Formula; Symmetry; System; Theory; Remark; Result
non-crystalline In–Ga–Zn oxide with [In]:[Ga]:[Zn] = 2:1:2; -; "O atom (bonded to 1 In, 1 Ga and 2 Zn; 2.73 Å from the defect) at an O vacancy holding one H (charge -1; as H on metal; the missing O was bonded to 2 In, 1 Ga and 1 Zn; nearest metals Zn at 1.9 Å, In at 2.0 Å, In at 2.5 Å, Ga at 2.6 Å and Zn at 3.2 Å)"; LAK on r2SCAN geometries; "such values missed their lab check; a learned potential made the glass; metals trap two of the electrons, and in HSE06 such forms are almost never as stable as charge +1"; C_Q(¹⁷O) -1.50 MHz
a-SiO2 surface, OH coverage 4.1 nm⁻²; -; "reaction O-H* + O-SiCl3* → (O)2SiCl2* + HCl (later ligand exchange; following O-H* + SiCl4 → O-SiCl3* + HCl; the grafted Si is bonded to one O of the surface), periodic surface cell, 1.45 nm²"; ωB97M-V//r2SCAN+rVV10; "r2SCAN+rVV10 missed its lab check on barriers; one patch of a glass that a learned potential made"; "activation energy 1.26 eV; ΔE‡_rev (adsorbed products) 1.16 eV"
non-crystalline In–Ga–Zn oxide with [In]:[Ga]:[Zn] = 3:1:1; -; "In atom (neighbours O at 2.06, 2.08, 2.12, 2.12 and 2.62 Å; nearest metal Zn at 3.00 Å; 2.59 Å from the defect) at an O vacancy (charge +2; the missing O was bonded to 2 In and 1 Zn; nearest metals In at 2.6 Å, In at 2.6 Å, Zn at 2.9 Å, Ga at 3.1 Å and In at 3.5 Å)"; LAK on r2SCAN geometries; "such values missed their lab check, which had only other elements; a learned potential made the glass; includes a lasting rearrangement of the glass"; "C_Q (e²qQ/h) of ¹¹⁵In 420 MHz; η (EFG) 0.27"
SiC; P6_3mc, no. 186; Si vacancy at the pure-edge threading dislocation with b = a, polytype 4H, 1/3⟨11-20⟩(1-100) slip system, ξ = [0001], minimum-energy core among those found, linear defect density of 1 per 10.1 Å; DFT-r2SCAN; "this method missed its lab check in Si; may not be converged with the cell's size; a better reconstructed core would probably bind less; a neighbour fills the vacancy at the core or in the bulk"; "E_b to the dislocation (E_b > 0 attractive), E_F − E_VBM = 0.69 eV 5.41 eV; E_b to the dislocation (E_b > 0 attractive), E_F − E_VBM = 1.38 eV 6.16 eV"
ZrCl4 adsorbed on fluorinated rutile SnO2(110) with 4.7 terminal and 4.7 bridging F per nm²; -; molecular adsorption, coverage 0.78 nm⁻²; ωB97M-V//r2SCAN+rVV10; "not checked against measurements; partly dissociated, with a bond stretched by over 18%; depends on the slab's thickness; a bond of the surface opens"; adsorption energy (negative if bound) -1.52 eV
Os4LaB4; P4_2/n, no. 86; relaxed using the r2SCAN functional; PBEsol + Boltzmann transport with a constant mean free path; not checked against measurements; "three-axis average of the transverse orbital MR at a field-mean free path product of 100 T nm 2.9 %; three-axis average of the transverse orbital MR at a field-mean free path product of 1000 T nm 65 %; longitudinal orbital MR ratio [ρ(B) − ρ(0)]/ρ(0) at Bℓ = 100 T nm, three-axis mean 1.3 %; longitudinal orbital MR ratio [ρ(B) − ρ(0)]/ρ(0) at Bℓ = 1000 T nm, three-axis mean 23 %"
amorphous MgSiO3; -; reaction Si-O + HF → Si-F + H-O of one molecule with one Si-O bond, mean over 3 typical bonds; r2SCAN+rVV10; "barely checked against measurements; a learned potential made the glass; probably about 0.2 eV too low, to judge by coupled cluster on molecules; the search is unsure in glasses with a metal; many such bonds gave no path; at some sites the attacked bond doesn't fully break; at some sites a higher saddle may lie on the way"; transition-state energy relative to the gas-phase molecule and pristine glass 1.32 eV
bare Ru(0001); -; "(1,3-cyclohexadiene)(p-cymene)ruthenium adsorbed on a full inhibitor layer of acetic acid (bound by AcOH → C2H3O2* + ½ H2; 7.6 per nm²), less one molecule per cell,, 1.57 nm² cell, gas at 10 Pa"; transition-state theory on optB88-vdW//r2SCAN+rVV10; "not checked against measurements; with estimated vibrations"; log10 of the equilibrium site occupancy (fraction of sites) by the intact molecule at 250 °C, neglecting reactions -8.9
reaction Co(iPr-amd)2* → Co(iPr-amd)* + iPr-amd* on Co(0001); -; iPr-amd: N,N'-diisopropylacetamidinate; rev-vdW-DF2; "this method missed its lab check; DFT didn't follow the whole path"; "reaction barrier measured from the adsorbed reactant 0.71 eV; transition-state energy referenced to the vapor-phase reactant -2.31 eV"
wurtzite GaN with Li on 4.17% of the cation sites and Hf on 8.33% of the cation sites; -; stress-free, one quasi-random Ga42Hf4Li2N48 cell, single domain; DFT-HSE06; the same calculation in r2SCAN+rVV10 missed its lab check; "d33 4.2 pm/V; d31 -1.9 pm/V; d15 -3.1 pm/V; thin-film piezoelectric coefficient d33,f along c, substrate-clamped 3.02 pm/V"
rutile TiO2; P42/mnm; P on Ti's site; DD-RSH-CAM; this method missed its lab check on levels; emission bandwidth at room temperature for hole capture by a center of charge 0 0.70 eV
gas-phase dissociative electron attachment e⁻ + SiCl2(NEtMe) → SiCl(NEtMe)⁻ + Cl; -; -; ωB97M-V//ωB97X-D3(BJ); not checked against measurements; E_th (thermochemical, 0 K) 2.45 eV
2×1-reconstructed Si0.5Ge0.5(100) surface, one Cl per dimer atom; -; "etch step (*Si)SiCl3 + HCl(g) → *SiH + SiCl4(g) (HCl breaking the last Si-Si back bond; once the site has reacted with 2 Cl2), 1.22 nm^2 surface supercell"; rev-vdW-DF2//r2SCAN+rVV10; "r2SCAN+rVV10 missed its lab check on barriers; a barrierless path may exist; a higher saddle may lie on the way; includes the strain of a crowded layer; one random arrangement of the alloy; other bonds change too; the saddle covers only a later part of the step; the saddle covers only part of the step"; barrier for the reverse step, starting from the adsorbed products 2.61 eV
gaseous CHFBr; -; name: bromofluoromethyl radical; ωB97M-V without VV10//ωB97X-D3(BJ); not checked against measurements; orientationally averaged static electronic polarizability 5.46 Å3
the gas-phase dissociation HfCl2(NMe2)2⁻ → HfCl(NMe2)2⁻ + Cl; -; -; ωB97M-V//ωB97X-D3(BJ); not checked against measurements; dissociation energy at 0 K 5.16 eV
amorphous In-Ga-O with In:Ga = 3:1; -; "In atom (neighbours O at 2.01, 2.07, 2.09 and 2.10 Å; nearest metal Ga at 3.23 Å; 4.42 Å from the defect) at an O vacancy (charge +1; the missing O was bonded to 3 In and 1 Ga; nearest metals Ga at 1.7 Å, In at 1.9 Å, In at 2.4 Å, In at 3.2 Å and Ga at 3.4 Å)"; DFT-r2SCAN; "a learned potential made the glass; it may ionize in a larger cell; this form is never the stable one in HSE06"; "integrated s spin density within the atom's PAW sphere 0.006 electrons; p spin population ρ_p inside the atom's PAW sphere 0.004 electrons; net spin of d character in the atom's projector augmented-wave sphere 0.001 electrons"
O-covered fcc Rh(110), 8.2 O atoms nm⁻², random deposition followed by annealing; -; mean value from 2 model surfaces, 123 Å² per periodic surface cell; LAK + Boltzmann transport; the same calculation in r2SCAN missed its lab check; "1 - p (0 for a specular surface) 0.905; ⟨Δρ·d⟩ per surface, average over current directions, thick film 5.38 μΩ cm nm; surface-scattering contribution to the resistivity–thickness product per surface, thick-film limit, current along [1-10] 3.84 μΩ cm nm; surface-scattering contribution to the resistivity–thickness product per surface, thick-film limit, current along [001] 6.93 μΩ cm nm"
bond-breaking step that turns adsorbed CH3C(CH)NCCHN into adsorbed CH3C(C)NCCHN plus hydrogen adatom on Al/Co-terminated CoAl(110); -; -; optB88-vdW//rev-vdW-DF2; not checked against measurements; energy of reaction with all species adsorbed separately -0.28 eV
Si; -; Al–Cr defect pair (Al_Si–Cr_i), charge 0, spin 5/2, about C3v symmetry, nucleus: Si with 4 Si at 2.32 to 2.36 Å, 4.83 Å from the atom with the most spin, mean of 3 alike; DD-PBE0 on HSE06 geometries; the isotropic part lacks core polarization; "isotropic hyperfine interaction with the ²⁹Si nucleus -5.72 MHz; ²⁹Si dipolar hyperfine coupling T (A∥ = a_iso + 2T) -0.40 MHz"
decomposition of adsorbed CH3OH to adsorbed CH2OH and adsorbed H on the nitrogen-terminated (10-11) face of ε-TaN; -; -; rev-vdW-DF2; this method missed its lab check; "reaction barrier measured from the adsorbed reactant 0.82 eV; transition-state energy referenced to the vapor-phase reactant -0.66 eV"
clean Si(001)-(2×1); -; "reaction SiH3CH3(g) → SiH2CH3* + H* (dissociative adsorption; SiH2CH3 goes to the As atom and H to the Si atom) at the two atoms of one dimer (bare Si and bare As), periodic surface cell, 2.36 nm²"; rev-vdW-DF2//r2SCAN+rVV10; r2SCAN+rVV10 missed its lab check on barriers; "E_a from the adsorbed state 0.61 eV; transition state energy with respect to the isolated reactants 0.13 eV; reverse activation energy 1.42 eV"
non-crystalline In–Ga–Zn oxide with [In]:[Ga]:[Zn] = 2:1:1; -; "O atom (neighbours Ga at 1.84 Å (which has 3 O), In at 2.21 Å (6 O), In at 2.23 Å (5 O); 2.9 Å from the defect) at an O vacancy (charge +1; the missing O was bonded to 1 In, 1 Ga and 1 Zn; nearest metals Ga at 1.6 Å, In at 2.3 Å, Zn at 2.6 Å, Ga at 3.4 Å and Zn at 3.5 Å)"; LAK on r2SCAN geometries; "not checked against measurements; a learned potential made the glass; this form is never the stable one in HSE06"; "contact hyperfine parameter for O-17 -38.2 MHz; oxygen-17 principal hyperfine parameter A of smallest magnitude -26.7 MHz; intermediate-magnitude principal value of the ¹⁷O hyperfine tensor -27.2 MHz; ¹⁷O hyperfine coupling A_zz (largest-magnitude principal value) -60.7 MHz"
θ-Al2O3; C2/m; vacancy of Al, charge +1, spin 1, on the Al site with 4 O at a mean 1.77 Å, about C1 symmetry, nucleus: Al with 6 O at 1.84 to 2.00 Å, 1.89 Å from the atom with the most spin, mean of 2 alike; DD-PBE0 on HSE06 geometries; "the state is in doubt; the isotropic part lacks core polarization"; "isotropic ²⁷Al HFCC -12.2 MHz; ²⁷Al dipolar hyperfine coupling b (A_∥ = a_iso + 2b) 0.59 MHz"
NbS; P-6m2, no. 187; relaxed using the r2SCAN functional; LAK + Boltzmann transport with a constant relaxation time; the same calculation in r2SCAN missed its lab check on Hall coefficients for a constant mean free path; "ordinary R_H at 295 K (H ∥ a, low-field limit, negative if electron-like) -0.784 ×10⁻¹⁰ m³/C; 295 K low-field ordinary Hall coefficient (B along c, electrons negative, holes positive) -2.02 ×10⁻¹⁰ m³/C; direction-averaged initial slope dρ_H/dB of the ordinary Hall resistivity at 295 K (negative if electron-like) -1.19 ×10⁻¹⁰ m³/C"